Simulation summary

When orthorhombic SrGa2In2 in Imm2, #44 (-2.4% biaxial strain in the (010) plane, other dimensions held) is calculated with r²SCAN+D3(BJ), the theoretical band gap is 0.00 eV. We ran HSE06@PBE on monoclinic Zn4S3O in Cm, #8 (-1.2% biaxial strain in the (010) plane) and found that its theoretical band gap is 1.92 eV. When NaYBiI in P4/mmm (on the lattice of NaLaBiI) is calculated with r²SCAN+rVV10, the theoretical band gap is 0.28 eV. We ran PBE0 on orthorhombic Cu2FeSnS4 in Fmm2, #42 (+1% uniaxial strain along [100]) and found that its theoretical band gap is 1.90 eV. In the lab, unstrained Cu2FeSnS4 (I-42m) shows a band gap of 1.5 eV.